Calculated properties

Task: estimate the r2SCAN molecular dynamics result for one impact of a neutral 50 eV Ar atom on Si(111), with one CH3 on each top Si atom (incident along the normal, on a line that passes 1.03 Å from H 2.3 Å above the top and 1.30 Å from H 2.3 Å above the top, slab at 0 K) (remark: one trajectory, not a mean).
Answer: closest-approach distance r_min of the projectile to any carbon atom 2.03 angstrom, closest-approach distance r_min of the projectile to any hydrogen atom 1.53 angstrom, closest-approach distance r_min of the projectile to any silicon atom 1.52 angstrom, maximum Si recoil energy in the slab 11.96 eV, maximum C recoil energy in the slab 3.44 eV and maximum H recoil energy in the slab 1.61 eV

Q: What does harmonic transition-state theory on rev-vdW-DF2 give for the dissociation of adsorbed HfHNCl into adsorbed HfHCl and N on Hf/N-terminated HfN(100) (remark: this method missed its lab check on barriers)?
A: The 200 °C forward rate constant, log10(k/s⁻¹) is -20.0, the 300 °C forward rate constant, log10(k/s⁻¹) is -14.3, the 400 °C forward rate constant, log10(k/s⁻¹) is -10.3 and the log10 of the backward rate constant in site⁻¹ s⁻¹ at 300 °C and unit coverages is 8.1.

Q: What does r2SCAN on HSE06 geometries give for osmium substituting for titanium (Os_Ti) in tetragonal strontium titanium trioxide (charge +3, spin 1/2, about C1 symmetry, nucleus: Os with 6 O at 1.82 to 1.89 Å, part of the defect and with the most spin) (remark: transition-metal guests' couplings missed their lab check; some of the distortion may be the host's own; the orbital term is left out, and may be large; the isotropic part lacks core polarization; in a test radical the isotropic part was over 25% off the all-electron value)?
A: The ¹⁸⁹Os anisotropic hyperfine parameter b (A_∥ = a + 2b) is -65.9 MHz.

Q: What does r2SCAN+rVV10 + transition-state theory with a kT/h prefactor give for a normal Si-N bond near the interface of a nitrided SiO2 layer on the polar faces of 4H-SiC (1.2 Å into the 4H-SiC from interface 2, the C face, (000-1), of 4H-SiC against nitrided SiO2, total charge 0, reaction: among the atoms of Si-N + H2O, a step that breaks O-H and forms N-H and Si-O) (remark: one path at one site in one model; a more direct path may be much lower; not checked against measurements)?
A: The base-10 logarithm of the zero-point-corrected forward rate in s⁻¹ at 125 °C is 8.9, the base-10 logarithm of the zero-point-corrected forward rate in s⁻¹ at 400 °C is 10.8, the zero-point-corrected log10 of the reverse reaction rate in s⁻¹ at 125 °C is 11.0 and the zero-point-corrected log10 of the reverse reaction rate in s⁻¹ at 400 °C is 12.0.

Task: estimate the HSE06 hybrid DFT result for C on Si's site next to F on C's site in 4H-SiC (P63mc) (4H polytype, charge 0, spin 1/2, on the hexagonal site of Si and the quasi-cubic site of C, about Cs symmetry, nucleus: C with 1 C at 1.57 Å and 3 Si at 1.90 to 1.95 Å, 1.57 Å from the atom with the most spin, mean of 2 alike).
Answer: isotropic HFCC for ¹³C -19.1 MHz, dipolar part of the ¹³C hyperfine interaction, (A∥ − A_iso)/2 1.82 MHz, net unpaired spin inside the atomic Voronoi polyhedron 0.015 electrons, s contribution to the site's PAW-sphere spin magnetisation -0.003 electrons and integrated p spin density inside the atomic PAW sphere -0.008 electrons

Task: estimate the r2SCAN+rVV10 result for AsGaIn≡As• near Al2O3 on As-terminated In0.5Ga0.5As(001) (1.4 Å into the In0.5Ga0.5As from interface 2, the lower As-terminated (001) face of In0.5Ga0.5As against Al2O3, total charge 0, reaction: As-H + H′2 → As-H′ + HH′) (remark: one path at one site in one model; an end point may not be fully relaxed; more than one step, with one saddle converged; not checked against measurements).
Answer: energy of the transition state with respect to a lone neutral passivated site and a free H2 molecule 0.81 eV

Task: estimate the PBEsol on HSE06 geometries result for F on O's site next to Ga on Al's site in theta-Al2O3 (C2/m) (charge 0, spin 1/2, on the Al site with 4 O at a mean 1.77 Å and the O site with 3 Al at a mean 1.83 Å, about Cs symmetry, nucleus: O with 2 Al at 1.74 to 1.82 Å and 1 Ga at 1.87 Å, 1.87 Å from the atom with the most spin, mean of 2 alike) (remark: this charge is never the stable one).
Answer: isotropic ¹⁷O hyperfine constant A_iso -103 MHz, ¹⁷O anisotropic HFCC A_aniso (A∥ = A_iso + 2A_aniso) -10.7 MHz, ¹⁷O quadrupolar coupling constant C_Q 4.35 MHz and net unpaired spin inside the atomic Voronoi polyhedron 0.074 electrons

Q: What does RPBE//rev-vdW-DF2 give for the reaction Al(CH3CH(CH2)CH3)2(Me-amd)* → Al(CH3CH(CH2)CH3)2* + Me-amd* on Al-terminated Ni2Al3(10-11) (Me-amd: N,N'-dimethylacetamidinate)?
A: The E_a from the adsorbed reactant is 0.19 eV and the TS energy vs. gas-phase reactant is -0.11 eV.

Task: estimate the PBEsol on r2SCAN+rVV10 geometries result for SrO:Ba (rock salt, 4 Ba_Sr in 16 f.u.) (one quasi-random cell, stress-free, space group P1, pseudocubic axes a ≤ b ≤ c) (remark: not checked against measurements).
Answer: site-averaged aa component of the Ba Born effective charge tensor 2.71 e, average Ba Born charge Z* parallel to b 2.72 e, avg. Ba Born effective charge (BEC, cc component) 2.82 e, site-averaged aa component of the Sr Born effective charge tensor 2.47 e, average Sr Born charge Z* parallel to b 2.47 e and avg. Sr Born effective charge (BEC, cc component) 2.45 e

Task: estimate the HISS result for H_i in a-In-Sn-Zn-O (In:Sn:Zn = 3:1:2) (mean over samples) (remark: a learned potential made the glass; the activation energy is too high, to judge by measurements on In-Ga-Zn oxides).
Answer: minimax barrier for long-range diffusion starting at the lowest-energy site, charge state +1 1.24 eV

Q: What does HSE06 (partly with r2SCAN force constants) + T-matrix give for strontium substituting for gallium (Sr_Ga) in monoclinic gallium sesquioxide (octahedral Ga site, charge -1) (remark: not checked against measurements; the defect's scattering is probably a little low; a charged defect's resonance can depend on the cell's size)?
A: The frequency of the lowest phonon-scattering resonance, sharp or broad, determined from scattering phase shifts is 2.2 THz.

Q: What does RPBE//rev-vdW-DF2 give for cyclo[CH2CH2CH2CH2CH2]_ads → cyclo[CH2CH2CH2CH2CH]_ads + H_ads at the platinum (111) surface (remark: the reactant is unbound in this method, so this means little)?
A: The E_a from the adsorbed reactant is 0.86 eV.

Q: What does TASK give for B substituting for Si near the interface of SiO2 on Si3N4 (0.8 Å into the amorphous SiO2 from interface 2, at a site bonded to 1 N + 3 O) (remark: one site in one model; one charge is only metastable; the same calculation in HSE06 missed its lab check)?
A: The E(+1/0) − E_V, with E_V of amorphous Si3N4 is -1.37 eV and the E(0/-1) − E_V, with E_V of amorphous Si3N4 is -0.15 eV.

Task: estimate the DFT (PBEsol) result for the band of the symmetric N-C stretch of CH3 bonded to N (one mode per cell) at the reacting site after the step N-H* + Mo(NtBu)2(NMe2)2 → N-Mo(NtBu)2(NMe2)* + HNMe2 on β-Si3N4(0001) with 6.0 NH2 and 6.0 NH per nm² (1.5 nm² cell) (remark: such values missed their lab check in r2SCAN+rVV10; the product may have lower forms).
Answer: vibrational frequency in the harmonic approximation 977 cm⁻¹

Task: estimate the harmonic transition-state theory on RPBE//rev-vdW-DF2 result for the reaction Ru(chd)(CO)3* + O* → Ru(CO)3* + cyclo[CH(O)CH2CH2CHCHCH]* on Ru(10-11) (chd: 1,3-cyclohexadiene) (remark: only an estimate, as no saddle converged).
Answer: base-10 logarithm of the per-site forward rate constant in s⁻¹ at 200 °C and unit coverages -9.9, base-10 logarithm of the per-site forward rate constant in s⁻¹ at 300 °C and unit coverages -5.9 and base-10 logarithm of the per-site forward rate constant in s⁻¹ at 400 °C and unit coverages -3.1

Task: estimate the r2SCAN on HSE06 geometries result for Na on Zn's site next to S on O's site in wurtzite ZnO (P63mc) (charge 0, spin 1/2, about C3v symmetry, nucleus: S with 3 Zn at 2.28 Å and 1 Na at 2.60 Å, part of the defect and with the most spin) (remark: this charge is never the stable one).
Answer: e²Qq/h of ³³S -15.0 MHz and net unpaired spin inside the atomic Voronoi polyhedron 0.386 electrons

Q: What does r2SCAN meta-GGA give for Fe_i migration in wolfram (Pm-3n)?
A: The Q_Bader(Fe), lowest-energy state is -0.74 e, the magnetic moment of the iron atom in the minimum-energy configuration is 0.77 μ_B, the relaxation volume in the lowest-energy state is 15.0 Å³ and the shortest Fe-W distance in the lowest-energy state is 2.20 angstrom.

Q: What does optB88-vdW//rev-vdW-DF2 give for the reaction CH3CH(CH3)NCHCH3* → CH3CH(CH3)NCCH3* + H* on Ni/Si-terminated NiSi(010) (axes b < a < c) (remark: the same calculation in rev-vdW-DF2 missed its lab check)?
A: The E_a from the adsorbed reactant is 0.75 eV and the TS energy vs. gas-phase reactant is -1.48 eV.

Task: estimate the r2SCAN+rVV10 result for a shorted metal-ferroelectric-metal structure of Pca2_1 HfO2(111) with Ru(0001) as top and bottom electrodes (6 cation planes thick, hcp Ru strained to fit the film, abrupt single-domain model, polarization counted from cubic fluorite, with 1/2 N added for each outermost cation at its top interface, polarized toward the top interface, at the interface that the polarization points away from) (remark: not checked against measurements).
Answer: areal density of O(film)–Ru(electrode) contacts 11.1 per nm², closest O(film)···Ru(electrode) contact 1.98 angstrom, interatomic distance averaged over O(film)···Ru(electrode) contacts 2.20 angstrom, areal density of Hf(film)–Ru(electrode) contacts 33.4 per nm², closest Hf(film)···Ru(electrode) contact 2.98 angstrom and interatomic distance averaged over Hf(film)···Ru(electrode) contacts 3.44 angstrom

Q: What does r2SCAN+rVV10 give for layered hexagonal AlN, held flat, with Zr substituted on 6.25% of cation sites and 2.08% of cation sites left vacant for charge compensation (clamped to the wurtzite phase's (0001) plane at +1% biaxial strain, one quasi-random Al44Zr3N48 cell) (remark: the same calculation in HSE06 missed its lab check)?
A: The calculated energy gap (counting any defect levels) is 2.86 eV.

Q: What does r2SCAN meta-GGA give for an O atom (neighbours Zn at 1.95 Å (which has 4 O), Zn at 2.07 Å (3 O), In at 2.24 Å (5 O), In at 2.30 Å (6 O); 2.66 Å from the defect) at an O vacancy with one H 2.7 Å away (charge 0; as H on metal; the missing O was bonded to 1 In and 3 Zn; the metals nearest to the vacant site are Zn at 1.9 Å, Zn at 2.0 Å, In at 2.2 Å, Zn at 2.2 Å and Zn at 3.1 Å) in amorphous In-Ga-Zn oxide (In:Ga:Zn = 5:1:6) (remark: a learned potential made the glass; it may ionize in a larger cell; this form is never the stable one in HSE06)?
A: The atomic s spin population ρ_s in the PAW sphere is 0.004 electrons and the p component of the local spin magnetization in the PAW sphere is 0.023 electrons.

Q: What does r2SCAN+rVV10 give for a free-standing (111) slab of polar orthorhombic (Pca21) HfO2 with 2 cation layers (polar axis c, with 4 × (O replaced by 2 F) on each face per 45 Å² cell) (remark: not checked against measurements; it may have no barrier to the lower form; only metastable)?
A: The mean nearest-neighbor cation–anion distance in cation layer 1 from the polarization's positive face is 2.095 angstrom and the mean nearest-neighbor cation–anion distance in cation layer 2 from the polarization's positive face is 2.079 angstrom.

Task: estimate the r2SCAN on r2SCAN+rVV10 geometries result for one N2 molecule in non-crystalline Ta3N5 (at one cell's lowest site, centred 2.44 Å from the nearest atom of the undisturbed glass, closest contact N to Ta 2.23 Å) (remark: not checked against measurements; a learned potential made the glass; bonds of the glass change; for the intact gas, which may also react with the glass).
Answer: solution energy E_sol (gas-phase reference, negative = bound) 2.08 eV

Q: What does r2SCAN+rVV10 give for the reaction NH3(g) + CH3* → NH2* + CH4(g) (exchange with a surface group; the molecule's H atom bonds to the surface group's C atom, and the rest of the molecule stays on the surface) at a surface Ga atom on otherwise H-terminated GaN(0001) slab with its in-plane lattice constants strained by −1.5% (H on three top atoms in four, a neighbouring Ga bears H, 1.02 nm² cell)?
A: The Bader charge on the reacting Ga atom in the transition state is 1.65 e, the Bader charge on the reacting C atom in the transition state is -0.42 e, the Bader charge on the reacting N atom in the transition state is -1.26 e and the Bader charge on the reacting H atom in the transition state is 0.33 e.

Task: estimate the r2SCAN+rVV10 result for the P21/c monoclinic phase of Hf0.5Zr0.5O2 with Tm dopants at 12.5% of cation sites and charge-neutralizing O vacancies at 3.12% of sites (stress-free, one quasi-random Hf14Zr14Tm4O62 cell).
Answer: effective coordination number around O 3.4 and average length of bonds to O 2.139 angstrom

Q: What does RPBE//rev-vdW-DF2 give for cyclo[CCH2CH2CHCHCH2CH2CH]/Ir(111) with 3.7 N/nm² preadsorbed (1.61 nm² cell) (remark: the same calculation in rev-vdW-DF2 missed its lab check on clean surfaces)?
A: The formation energy (reference species: CH4(g), H2(g)) is 9.68 eV.

Task: estimate the HSE06 (partly with r2SCAN force constants) + T-matrix and Boltzmann transport result for chromium substituting for germanium (Cr_Ge) in zinc-blende GeSi (ordered model, charge -1, 3 unpaired electrons, no free-carrier scattering, 1e20 defects/cm³) (remark: the same calculation in r2SCAN missed its lab check on dopants that give free carriers; leaves out scattering by the defect's spin or reorientation; rough, as its electronic state depends on the k-points; the real, disordered material conducts heat much less well; rough, as an atom is too loosely held to be harmonic).
Answer: average defect scattering rate of 0.5 THz phonons from the force-constant difference alone 1200 ns⁻¹, average defect scattering rate of 1 THz phonons from the force-constant difference alone 46 ns⁻¹, average defect scattering rate of 1.5 THz phonons from the force-constant difference alone 29 ns⁻¹, average defect scattering rate of 2 THz phonons from the force-constant difference alone 37 ns⁻¹, average defect scattering rate of 3 THz phonons from the force-constant difference alone 110 ns⁻¹ and average defect scattering rate of 4 THz phonons from the force-constant difference alone 83 ns⁻¹

Q: What does LAK on r2SCAN geometries give for Sn-doped InN (P63mc, 2.78% of In sites substituted, 8.9×10²⁰ cm⁻³) (periodic array of neutral dopants, at the undoped r2SCAN lattice, no spin-orbit coupling) (remark: not checked against measurements)?
A: The Fermi level referenced to the CBM in the charged, jellium-compensated undoped cell with as many conduction electrons is 1.523 eV.

Q: What does a mean-field microkinetic model on rev-vdW-DF2 (worse than guessing on published processes) give for RuAl thermal ALD with alternating RuCl4 and Al(CH3)3 pulses, RuCl4 first, on RuAl(110) with mixed Al–Ru termination (doses: 10 Pa for 2 s then 100 Pa for 10 s, with 5 s purges) (remark: this model missed its lab check; growth from the precursor alone may be false; saturation is unsure, as dense layers rebuild the surface; no growth of RuAl, with solid C favoured; that may be false, as this functional puts deposition too far uphill)?
A: The net growth per cycle (GPC) of Al at 100 °C is 0.00 atoms/nm², the net growth per cycle (GPC) of Ru at 100 °C is 0.014 atoms/nm², the net growth per cycle (GPC) of Al at 200 °C is 0.00 atoms/nm², the net growth per cycle (GPC) of Ru at 200 °C is 0.00 atoms/nm², the net growth per cycle (GPC) of Al at 300 °C is 0.00 atoms/nm² and the net growth per cycle (GPC) of Ru at 300 °C is 0.00 atoms/nm².

Task: estimate the TASK on r2SCAN geometries result for 4H-SiC (P63mc) with Mg on 6.25% of the Si sites (3.0×10²¹ cm⁻³) (periodic array of neutral dopants, site beside 4 C (quasi-cubic), at the undoped r2SCAN lattice, site symmetry 3m, no spin-orbit coupling) (remark: not checked against measurements; another form is close in energy, and other methods may prefer it; one dopant per cell can't show mixed charge states).
Answer: ratio of free-carrier concentration in the host bands to dopant concentration 0.00

Task: estimate the DFT (PBEsol) result for diffusion of the interstitial C in bulk IrAl (remark: the same calculation in r2SCAN missed its lab check).
Answer: activation barrier for migration 0.22 eV

Task: estimate the HSE06+rVV10 on r2SCAN+rVV10 geometries result for individual Sc atom on a free-standing 1H-MoTe2 membrane with a single-atom Mo vacancy (remark: the same calculation in r2SCAN+rVV10 missed its lab check).
Answer: E_b at the lowest-energy site, relative to the free atom (positive = bound) 8.89 eV, E_TS (through-sheet penetration, free atom = 0) -4.34 eV, most favorable site energy, adatom on the perfect sheet as reference -7.32 eV and energy at the through-sheet saddle point with respect to an adatom on the defect-free sheet -2.77 eV